Al6Ge5 (R-3c), substitutional palladium impurity at the germanium site (4-fold site), substituted fraction x = 1/20
functional: mBEEF
remark: doubtful: it includes the strain energy of another functional's geometry
substitution energy: 0.08 eV

MgCdZn4O6 (P3), substitutional gallium impurity at the zinc site (site 1 of 2), substituted fraction x = 1/12
functional: r2SCAN+SOC
remark: doubtful: it includes the strain energy of another functional's geometry
substitution energy: -0.31 eV

A15 V3Pd (Pm-3n), substitutional niobium impurity at the vanadium site, substituted fraction x = 1/24
functional: rMS-RPBEl
remark: doubtful: it includes the strain energy of another functional's geometry
substitution energy: 0.19 eV

LiCu2Si (Fm-3m), substitutional cadmium impurity at the copper site, substituted fraction x = 1/16
functional: r2SCAN meta-GGA
remark: doubtful
substitution energy: 1.22 eV

L12 NbIr3, substitutional hafnium impurity at the iridium site, substituted fraction x = 1/24
functional: DFT (PBEsol)
substitution energy: 0.66 eV

SrZnSi (P63/mmc), substitutional gallium impurity at the silicon site, substituted fraction x = 1/8
functional: DFT (PBEsol)
substitution energy: 0.43 eV

SrPdSi3 (I4mm), substitutional tin impurity at the silicon site (5-fold site), substituted fraction x = 1/27
functional: SevenNet-l3i5 (machine-learned potential)
substitution energy: 0.24 eV

Sr2SnO4 (Cmce), Ti substituting for Sn, 1 in 4
functional: vdW-DF2
remark: doubtful: it includes the strain energy of another functional's geometry
substitution energy: -5.35 eV

Ga3N2As (P63mc), substitutional silicon impurity at the gallium site (next to 4 N), substituted fraction x = 1/24
functional: PET-OMat-S (machine-learned potential)
substitution energy: 0.33 eV

γ′-TaCo3, substitutional tungsten impurity at the tantalum site, substituted fraction x = 1/8
functional: r2SCAN meta-GGA
substitution energy: 0.74 eV

HfNbWC3 (P3m1), substitutional titanium impurity at the hafnium site, substituted fraction x = 1/4
functional: DFT (PBEsol)
remark: doubtful: the cells may differ in a second way, such as a distortion that only some of them made, so their differences needn't come from the stated change
substitution energy: 0.03 eV

HfZrCr4 (F-43m), Ti substituting for Hf, 1 in 4
functional: HSE06 hybrid DFT
substitution energy: -0.05 eV

YVOSe2 (C2/m), substitutional calcium impurity at the yttrium site, substituted fraction x = 1/6
functional: DFT (PBEsol)
substitution energy: 0.84 eV

K2AgCuTe2 (P-6m2), Sr substituting for K, 1 in 8
functional: r2SCAN meta-GGA
remark: doubtful
substitution energy: 0.15 eV

PbCd3Se2Te2 (Cm), substitutional bismuth impurity at the tellurium site (next to 4 Cd), substituted fraction x = 1/8
functional: PET-OMat-S (machine-learned potential)
substitution energy: 1.51 eV

In8P4As3Sb (P3m1), substitutional sulfur impurity at the arsenic site (site 3 of 3), substituted fraction x = 1/9
functional: DFT-LDA
remark: doubtful: it includes the strain energy of another functional's geometry
substitution energy: -0.18 eV

CsCrSe2 (R-3m), substitutional phosphorus impurity at the selenium site, substituted fraction x = 1/14
functional: r2SCAN meta-GGA
substitution energy: 1.98 eV

SrPdBi2O6 (R3), substitutional copper impurity at the palladium site, substituted fraction x = 1/4
functional: DFT (PBEsol)
substitution energy: 0.86 eV

SrYCuSe3 (Cmcm), substitutional lead impurity at the copper site, substituted fraction x = 1/6
functional: HSE06 hybrid DFT
remark: doubtful: it includes the strain energy of another functional's geometry
substitution energy: 3.57 eV

V6IrNi (Pm-3), substitutional cobalt impurity at the nickel site, substituted fraction x = 1/4
functional: HSE06 hybrid DFT
substitution energy: 0.26 eV

Cs2SnCl2At2 (I4/mmm), substitutional fluorine impurity at the chlorine site, substituted fraction x = 1/10
functional: DFT (PBEsol)
substitution energy: -1.39 eV

Hf2GeSb (R3m), substitutional lead impurity at the antimony site, substituted fraction x = 1/13
functional: TM
remark: doubtful: it includes the strain energy of another functional's geometry
substitution energy: 1.75 eV

In2Ga2BAs5 (I-4m2), substitutional bismuth impurity at the arsenic site (next to 4 Ga), substituted fraction x = 1/25
functional: r2SCAN+SOC
substitution energy: 1.42 eV

ordered Zr0.5Ti0.5Se2 (P2/m), substitutional ruthenium impurity at the titanium site, substituted fraction x = 1/4
functional: HSE06 hybrid DFT
remark: doubtful: it includes the strain energy of another functional's geometry
substitution energy: 3.40 eV

Ba2AgIn7 (C222), substitutional magnesium impurity at the indium site (site 1 of 5), substituted fraction x = 1/21
functional: HSE06 hybrid DFT
substitution energy: 0.20 eV

In6PAs2Sb3 (P3m1), substitutional sulfur impurity at the phosphorus site, substituted fraction x = 1/4
functional: r2SCAN meta-GGA
substitution energy: -0.29 eV

BaMg2Ge2 (I4/mmm), substitutional tin impurity at the magnesium site, substituted fraction x = 1/10
functional: r2SCAN meta-GGA
substitution energy: 0.86 eV

CoCuAl (F-43m), substitutional platinum impurity at the copper site, substituted fraction x = 1/8
functional: MACE-MPA-0 (machine-learned potential)
substitution energy: -1.48 eV

AuAgF6 (P312), substitutional palladium impurity at the silver site, substituted fraction x = 1/6
functional: HSE06 hybrid DFT
remark: doubtful: the cell isn't fully relaxed
substitution energy: -0.25 eV

Ca3NSb (P63/mmc), substitutional arsenic impurity at the antimony site, substituted fraction x = 1/6
functional: MACE-MPA-0 (machine-learned potential)
substitution energy: 0.38 eV

Mg2AuZn3 (R-3m), Cd substituting for Mg, 1 in 8
functional: PET-OMat-S (machine-learned potential)
substitution energy: 0.44 eV

Ru3CoNi2Al6 (Amm2), substitutional silver impurity at the ruthenium site (next to 8 Al, 2 Co, 1 Ni and 3 Ru), substituted fraction x = 1/6
functional: HSE06 hybrid DFT
substitution energy: 1.94 eV